First-principles data

| formula | space group | case | experiment | functional | remark | result |
|---|---|---|---|---|---|---|
| cubic Cu3SbS4 | #215 | uniaxial strain ε = -2.4% along [111] | - | DFT-PBEsol | - | lowest optical phonon at the zone centre (negative if imaginary) 68.17 cm⁻¹ |
| tetragonal HfZrMoAu | #99 | - | - | SevenNet-0 (machine-learned potential) | doubtful: it relaxed to a cell whose proportions differ from the given one's by over 8%; without LO-TO splitting | top optical phonon 159 cm-1 |
| rhombohedral TlPbTeCl | #160 | - | - | rSCAN | - | mean electron mass 0.21 m_e |
| orthorhombic Ca2CdCuGa6 | #21 | - | - | hybrid DFT (HSE06) | - | bulk modulus 61 GPa |
| monoclinic CuAgGeS2Te | #8 | ε_biax = +3% in the (010) plane | - | DFT-PBEsol | - | energy relative to the unstrained cell 13.82 meV/atom; mean in-plane stress, positive in tension 3.249 GPa |
| B1 ZnO | - | uniaxial strain ε = -0.5% along [001] | unstrained ZnO (phase not stated): band gap = 3.25 eV (host of activated phosphor) | AM05 | - | theoretical band gap 0.92 eV |
| Ba2SrAl2As4 | C2/m | - | - | DFT-PBEsol | without LO-TO splitting | top optical phonon 363 cm-1 |
| hexagonal Zr4RuAlN2 | #187 | - | - | DFT-PBEsol | - | volume 15.4 Å³/atom |
| rhombohedral LiIrS2 | #166 | - | - | BEEF-vdW | - | theoretical band gap 1.08 eV |
| hexagonal Mg2InN | #194 | - | - | PET-MAD-S 1.6 (machine-learned potential) | - | elastic constant C44 20.13 GPa; Poisson's ratio (Hill average) 0.250 |
| trigonal La3SeS2 | #164 | - | - | DFT (r2SCAN) | - | density of states within about 0.2 eV of the Fermi level 0.585 states/eV per atom; Drude plasma energy (mean over directions) 4.739 eV; Drude plasma energy (in the basal plane) 4.691 eV; Drude plasma energy (along c) 4.833 eV; resistivity times mean free path, ρλ (mean over directions) 14.39 10⁻¹⁶ Ω m²; resistivity times mean free path, ρλ (in the basal plane) 14.42 10⁻¹⁶ Ω m² |
| Y3N2 | R-3m | - | - | DFT (LDA) | - | lowest optical phonon at the zone centre (negative if imaginary) 94.84 cm⁻¹ |